{"compound": "BaScZn2", "space_group": "P4/mmm, tetragonal", "method": "r²SCAN", "unscreened plasma frequency [eV]": 4.20, "v_F,rms [×10⁵ m/s]": 5.25, "ρλ [×10⁻¹⁶ Ω m²]": 14.8, "minimum plasma frequency [eV]": 3.31, "highest plasma frequency ω_p in any direction [eV]": 4.58, "ρλ product along the best axis [×10⁻¹⁶ Ω m²]": 12.2}
{"compound": "Sr2Au3ZnGe4", "space_group": "P-4m2, tetragonal", "method": "r²SCAN", "ρλ product along the least favorable axis [×10⁻¹⁶ Ω m²]": 34.5}
{"compound": "Ti7Al", "space_group": "Fm-3m, cubic", "method": "r²SCAN", "mean ε2 over 800–2500 nm (interband only, no Drude term)": 42}
{"compound": "Ca2Ni2Ge2N", "space_group": "C2/m, monoclinic", "method": "r²SCAN", "E_form [eV atom⁻¹]": -0.61}